Compound	Symmetry	Functional	Result
C20H30Cl2O2P2Pt	P-1, triclinic	r2SCAN+rVV10	Pugh ratio (K/G) 2.04; longitudinal sound velocity 3.01 km s⁻¹; transverse speed of sound 1.64 km s⁻¹; average elastic wave velocity v_m 1.83 km s⁻¹; Debye temperature 257 K; κ_ph,min 0.78 W/mK
BeHfTe	Cmcm, orthorhombic	r2SCAN+rVV10	calculated VBM–CBM gap 0.00 eV
Ca3Pd9GeB2	P-3m1	DFT (r2SCAN)	hyperbolic bandwidth 0.00 eV; average interband dielectric loss factor ε″ over the 800–2500 nm band 31
Ti3TaIn2	P4/mmm, tetragonal	DFT (r2SCAN)	magnitude of the In quadrupole coupling constant 130 MHz; max. NQR freq. (In) 21.7 MHz
YPd9Ag2	P4/mmm, tetragonal	DFT (r2SCAN)	bulk modulus B_0 151 GPa
CaMg2Pd2As2	R-3m, rhombohedral	DFT (r2SCAN)	interband ε_2 at 3 eV 8.6; interband ε_2 at 5 eV 7.9
Y3Au4Ga2	C2/m, monoclinic	DFT (r2SCAN)	absorption cross section per unit volume of a small sphere in water from 400 to 700 nm 25 μm²/μm³; absorption cross section per unit volume of a small sphere in water from 700 to 1350 nm 5.5 μm²/μm³
TaNiGe	Pnma, orthorhombic	DFT (r2SCAN)	shear modulus 83.1 GPa; tensile modulus 221 GPa; Poisson's ratio 0.33; crystallographic density D_x 12.4 g/cm3; B 217 GPa; universal elastic anisotropy index 0.57
HfTiZnC	R3m, rhombohedral	DFT (r2SCAN)	magnitude of the Ti quadrupole coupling constant 16.9 MHz; max. NQR freq. (Ti) 3.61 MHz; V_zz(Zn) -8.72 ×10²¹ V/m²; asymmetry parameter of the electric field gradient at Zn 0.00; magnitude of the Zn quadrupole coupling constant 25.7 MHz; max. NQR freq. (Zn) 7.72 MHz
NiAs-type CrTe	P63/mmc	DFT (r2SCAN)	elastic modulus c11 91.4 GPa; elastic modulus c12 59.1 GPa; elastic modulus c13 47.4 GPa; elastic modulus c33 98.3 GPa; elastic modulus c44 22.5 GPa
CsGaSe2-mC64	-	r2SCAN+rVV10 shifted to the HSE06 gap	energy at which direct absorption first reaches 1 per micrometre 3.13 eV; calculated absorption threshold measured from the band-gap energy 0.15 eV; energy at which direct absorption first reaches 10 per micrometre 3.62 eV; direct-transition absorption coefficient α(589 nm) 0.00 per μm; ideal solar cell efficiency η (thickness L = 0.5 μm, direct absorption) 3.1 %
Al2AmCl8	P2/c, monoclinic	r2SCAN+rVV10	mean Bader basin volume V_Bader of Al 4.5 Å3; mean Bader basin volume V_Bader of Am 22.8 Å3; mean Bader basin volume V_Bader of Cl 32.3 Å3
SrNiC2	Amm2, orthorhombic	r2SCAN+SOC	r2SCAN band gap with spin-orbit coupling 0.13 eV
C11H13Br2N3Ni	P-1, triclinic	r2SCAN+rVV10 shifted to the HSE06 gap	refractive index (589 nm, 16° from c) 1.70; refractive index at 589 nm in a direction 28° from the a axis 1.81; index of refraction at 19° to the b-axis for a wavelength of 589 nm 1.86
Ba2SrNpS6	P21/c, monoclinic	r2SCAN+rVV10	barium 5p occupation number per atom 6.0; band center ε_5p − E_VBM of occupied Ba states -11.85 eV; neptunium 6d occupation number per atom 2.8; neptunium 5f occupation number per atom 3.9; band center ε_5f − E_VBM of occupied Np states -1.02 eV; sulfur 3p occupation number per atom 4.9
Ba3In2Ga2	C2/m, monoclinic	DFT (r2SCAN)	shortest Ga–Ga bond length 2.57 Å; minimum indium–gallium bond distance d_min 2.84 Å; minimum barium–gallium bond distance d_min 3.48 Å